{"compound": "glassy SrTiO3", "system": "reaction Ti-O + H2 → Ti-H + H-O of one molecule with one Ti-O bond, at one 1.8 Å bond picked as typical, with the attacked Ti bonded to 4 O, and the leaving O to 1 Ti and 4 Sr at angles of 83°, 86°, 106° and 120° to the bond", "method": "r2SCAN+rVV10", "remark": "not checked against measurements; a learned potential made the glass; the search is unsure in glasses with a metal", "pre-reactive complex energy relative to the separated reactants (free molecule and empty glass) [eV]": -0.15}
{"compound": "glassy ZnSnO3", "system": "reaction Sn-O + NH3 → Sn-NH2 + H-O of one molecule with one Sn-O bond, at one 2.06 Å bond picked as typical, with the attacked Sn bonded to 6 O, and the leaving O to 2 Zn and 2 Sn at angles of 91°, 98° and 104° to the bond", "method": "rev-vdW-DF2 on r2SCAN+rVV10 geometries", "remark": "not checked against measurements; a learned potential made the glass; other bonds change too; the search is unsure in glasses with a metal; includes a lasting rearrangement of the glass", "pre-reactive complex energy relative to the separated reactants (free molecule and empty glass) [eV]": 1.75}